{"compound": "Si3B4", "space_group": "C2/m", "method": "r2SCAN meta-GGA", "volume [Å³/atom]": 12.6}
{"compound": "orthorhombic Mn2SeS", "space_group": "Pmma", "method": "HSE06 hybrid DFT", "calculated least direct gap [eV]": 2.97}
{"compound": "tetragonal In2Al", "space_group": "P4/nmm", "method": "r2SCAN meta-GGA", "formation energy [eV/atom]": 0.02}
{"compound": "orthorhombic Na2UO4", "space_group": "Pbam", "method": "r2SCANh", "formation energy [eV/atom]": -2.86, "measured": "formation enthalpy -1897.7 kJ/mol (α, 298.15 K, solution calorimetry)"}
{"compound": "hexagonal Co3H(0001) slab", "space_group": "P63/mmc", "method": "r2SCAN meta-GGA", "surface energy [J/m2]": 1.37}
{"compound": "trigonal GdIn2O4", "space_group": "P31m", "method": "r2SCAN meta-GGA", "density [g/cm³]": 7.17, "energy above competing phases [meV/atom]": 64, "cohesive energy [eV/atom]": 5.25, "states at Fermi level [per eV per atom]": 0.05}
{"compound": "rhombohedral Y3NiHfN5", "space_group": "R3m", "method": "r2SCAN meta-GGA", "formation energy [eV/atom]": -1.48}
{"compound": "Ni2Pd3Cu", "space_group": "P-3m1", "method": "r2SCAN meta-GGA", "shear modulus [GPa]": 70, "Young's modulus [GPa]": 186}
{"compound": "orthorhombic Zn2TeSe", "space_group": "Pna21", "method": "G0W0 from r2SCAN (with r2SCAN's spin-orbit coupling added)", "calculated least direct gap by G0W0 with spin-orbit coupling [eV]": 2.45, "calculated excess of the least direct gap over the band gap by G0W0 with spin-orbit coupling [eV]": 0.00}
{"compound": "triclinic ScGa5As", "space_group": "P1", "method": "r2SCAN meta-GGA", "volume [Å³/atom]": 20.2}
{"compound": "cubic NiGa(210) slab", "space_group": "P213", "system": "ISPIN = 1", "method": "r2SCAN meta-GGA", "work function [eV]": 4.72}
{"compound": "triclinic PtAlNbO6", "space_group": "P-1", "method": "r2SCAN meta-GGA", "calculated band gap [eV]": 1.01}
{"compound": "orthorhombic Ni2NbSi", "space_group": "Cmcm", "method": "r2SCAN meta-GGA", "volume [Å³/atom]": 12.7}
{"compound": "tetragonal LiBa2Sr2AlMo2O12", "space_group": "I41/amd", "method": "HSEsol", "calculated band gap [eV]": 3.46}
{"compound": "orthorhombic AgRuO(PO4)", "space_group": "Pnna", "method": "HSE06+D3", "remark": "the magnetic order is undecided", "largest atomic moment [μB]": 1.13, "magnetisation [T]": 0.00, "lead of parallel spins over the best other order [meV per magnetic atom]": -97}
{"compound": "rhombohedral La3ScO6", "space_group": "R-3", "method": "r2SCAN meta-GGA", "shear modulus [GPa]": 45, "Young's modulus [GPa]": 121}
{"compound": "trigonal Fe4Ge3", "space_group": "P-3m1", "method": "r2SCAN meta-GGA", "remark": "the magnetic order is undecided", "largest atomic moment [μB]": 2.58, "magnetisation [T]": 0.58, "size of the spin polarisation at Fermi level [%]": 9, "lead of parallel spins over the best other order [meV per magnetic atom]": -7}
{"compound": "trigonal Nb2Fe", "space_group": "P-3m1", "system": "double counting: fixed, bands: pbesol, kelvin: 600", "method": "PBEsol+DMFT at 600 K with a fixed double counting, paramagnetic", "paramagnet's gap by DMFT [eV]": 0.0, "mass enhancement by DMFT": 1.53, "electronic heat capacity coefficient γ by DMFT, per formula unit [mJ/(mol K²)]": 8.1, "paramagnet's largest lasting local moment along one axis by DMFT [μB]": 0.61, "largest instantaneous local moment along one axis by DMFT [μB]": 1.89}
{"compound": "Ti3VNi2", "space_group": "Fd-3m", "method": "r2SCAN meta-GGA", "formation energy [eV/atom]": -0.24}
{"compound": "trigonal Be2AlGe2N5", "space_group": "P-3m1", "method": "r2SCAN meta-GGA", "magnetic moment [μB/atom]": 0.00}
{"compound": "BiRuO4", "space_group": "P21", "method": "r2SCAN+rVV10", "formation energy [eV/atom]": -1.19}
{"compound": "tetragonal Mg2NiP2", "space_group": "I-42d", "method": "r2SCAN+rVV10", "formation energy [eV/atom]": -0.41}
{"compound": "orthorhombic Bi2Zn2Mn3In4Te8", "space_group": "Pmm2", "method": "HSE06 hybrid DFT", "calculated band gap [eV]": 0.75}
{"compound": "AcVGe3", "space_group": "P63/mmc", "system": "double counting: fixed, bands: r2scan, kelvin: 600", "method": "r2SCAN+DMFT at 600 K with a fixed double counting, paramagnetic", "paramagnet's gap by DMFT [eV]": 0.0, "mass enhancement by DMFT": 1.25, "electronic heat capacity coefficient γ by DMFT, per formula unit [mJ/(mol K²)]": 5.9, "paramagnet's largest lasting local moment along one axis by DMFT [μB]": 0.32, "largest instantaneous local moment along one axis by DMFT [μB]": 1.89}